DFT results

We ran LAK with a full core hole on r2SCAN geometries on an O atom (of a hydroxyl; neighbours Zn at 2.09 Å (which has 4 O), Ga at 2.11 Å (5 O), In at 2.15 Å (5 O); H at 0.993 Å; 0.99 Å from the defect) at interstitial H (charge +1; as a hydroxyl; nearest metals Zn at 2.5 Å, In at 2.6 Å, Zn at 2.6 Å, Ga at 2.7 Å and Zn at 2.9 Å) in low-density non-crystalline InGaZnO4 (mass density 5.53 g/cm³) (spectrum broadened by 1 eV, photon energies calibrated using the experimental ZnO peak) (remark: not checked against measurements; a learned potential made the glass; the structure isn't a minimum in HSE06; includes a lasting rearrangement of the glass) and found that its O K-edge absorption cross section at the 1st of 2 peaks is 1.34 Mb and its O K-edge XAS peak cross-section (peak 2 of 2) is 0.60 Mb.